Simulation summary

hexagonal wurtzite Al0.67Sc0.33N(0001) slab between the Ti-terminated (111) surfaces of two TiN electrodes shorted together, 8 cation planes thick, ordered alloy with zigzag chains of the rarer cation, rock-salt TiN strained to fit the film, abrupt single-domain model, with 1/3 H added for each outermost cation at its top interface, polarized away from the top interface, at the interface that the polarization points away from
functional: r²SCAN+rVV10
remark: not checked against measurements; the electrode is strained by up to 5.6%
d(outermost film cations–first electrode plane): 2.52 Å
buckling of the interfacial electrode plane: 0.08 Å
σ_Bader (electrode half next to the interface): 7.66 e/nm²
average Bader charge of the film's outermost H atoms: -0.64 e
average Bader charge of the film's outermost N atoms: -2.16 e
max. height of film H above the film's terminating cation layer: 1.79 Å

a shorted capacitor of polar (Pca21) HfO2 (001) between W(110) electrodes, 8 cation planes thick, bcc W strained to fit the film, abrupt single-domain model, polarization counted from cubic fluorite, with 1/2 N added for each outermost cation at its top interface, polarized away from the top interface, at the interface that the polarization points toward
functional: r²SCAN+rVV10
remark: not checked against measurements
d(outermost film cations–first electrode plane): 2.55 Å
buckling of the interfacial electrode plane: 0.34 Å
σ_Bader (electrode half next to the interface): -0.12 e/nm²
average Bader charge of the film's outermost O atoms: -1.26 e
max. height of film O above the film's terminating cation layer: 0.87 Å